Compound & Space group & System & Theory & Remark & Substitution energy [eV] \\
\hline
BaLaZn2Si2 & P-3m1 & Ga substituting for Zn, 1 in 8 & WC & doubtful: it includes the strain energy of another functional's geometry & -0.5 \\
Pb$_{3}$CdSnTe$_{5}$ & Cm, No. 8 & Ag$_\text{Pb}$ defect (site 2 of 3), 1 out of 9 & DFT-PBEsol & - & 1.1 \\
Ru$_{5}$Ni & R32, No. 155 & Cu$_\text{Ni}$ defect, 1 out of 4 & DFT (LDA) & doubtful: it includes the strain energy of another functional's geometry & 0.6 \\
Mg3Y3AgCuZn & P3 & Sn substituting for Zn, 1 in 6 & r²SCAN+SOC & doubtful: it includes the strain energy of another functional's geometry & -1.2 \\
ScRhAu$_{2}$ & I-4m2, No. 119 & Pd$_\text{Au}$ defect (site 2 of 2), 1 out of 16 & r²SCAN+SOC & doubtful: it includes the strain energy of another functional's geometry & 0.0 \\
Hf2Zr2NbS10 & P3m1 & I substituting for S (site 4 of 10), 1 in 30 & HSE06+D3(BJ) & doubtful: it includes the strain energy of another functional's geometry & 0.7 \\
SrCuBi & P6$_{3}$/mmc, No. 194 & Cd$_\text{Cu}$ defect, 1 out of 8 & hybrid DFT (HSE06) & - & 0.8 \\
ordered In$_{0.75}$Ga$_{0.25}$As$_{0.625}$Sb$_{0.375}$ & Pm, No. 6 & Te$_\text{As}$ defect (site 3 of 5), 1 out of 10 & OFR2 & doubtful: it includes the strain energy of another functional's geometry & 0.3 \\
ZrSnS$_{2}$Te$_{2}$ & - & P$_\text{S}$ defect (next to 2 Sn and 1 Zr) in a sheet, 1 out of 12 & DFT (r2SCAN) & - & 1.7 \\
ordered Ga$_{0.125}$Al$_{0.875}$As & Amm2, No. 38 & Cd$_\text{Al}$ defect (site 4 of 4), 1 out of 21 & DFT (r2SCAN) & doubtful & 1.7 \\
wolframite-type scandium tantalate & - & Nb$_\text{Ta}$ defect, 1 out of 4 & BEEF-vdW & doubtful: it includes the strain energy of another functional's geometry & 0.6 \\
epsilon-indium monoselenide & - & Au$_\text{Se}$ defect (site 1 of 2), 1 out of 16 & MACE-MPA-0 (machine-learned potential) & doubtful: it includes the strain energy of another functional's geometry & 2.0 \\
zinc indium selenide & I4$_{1}$/amd, No. 141 & Ga$_\text{Zn}$ defect, 1 out of 4 & DFT-PBEsol & - & 0.5 \\
BaH$_{5}$O$_{3}$Br & P4/nmm, No. 129 & S$_\text{Br}$ defect, 1 out of 4 & HSE06+D3(BJ) & doubtful: it includes the strain energy of another functional's geometry & 3.0 \\
Pb3 S1 Se1 Te1 & No. 156 & bromine substituting for selenium (site 2 of 2), 1-in-6 replacement & PET-OMat-S (machine-learned potential) & - & -0.4 \\
YScAgCu & P4mm, No. 99 & Cd$_\text{Cu}$ defect, 1 out of 8 & rVV10 & doubtful: it includes the strain energy of another functional's geometry & 0.2 \\